Ba2ZrSnO6 [Fm-3m] was studied in PBEsol, where its bulk modulus equals 159 GPa. Within PET-OMat-S (machine-learned potential), Ti4Al3Si4Ge [C2] is found to have a bulk modulus of 117 GPa. TaMnIrAl [No. 216] was studied in LDA, where its bulk modulus equals 269 GPa. Ba4HgCdSn2 [R-3m] was studied in PBE, where its bulk modulus equals 25 GPa. Within PBEsol, Sc$_2$TiSiO$_7$ [No. 8] is found to have a bulk modulus of 146 GPa. Within PBEsol, ordered W$_{0.5}$Mo$_{0.5}$N [No. 156] is found to have a bulk modulus of 302 GPa. Within SevenNet-l3i5 (machine-learned potential), Ba$_3$CdFe$_2$O$_6$ [No. 12] is found to have a bulk modulus of 78 GPa. Ti2HfCN2 [Immm] was studied in MACE-MPA-0 (machine-learned potential), where its bulk modulus equals 272 GPa.